{"formula": "KNaCdS2", "sg": "I-4m2, no. 119", "xc": "PBEsol", "lowest zone-center optical phonon frequency (negative if imaginary) [1/cm]": 32.43, "ε_∞ (isotropic average)": 4.753, "long-wavelength refractive index n_∞ averaged over polarisation directions": 2.180}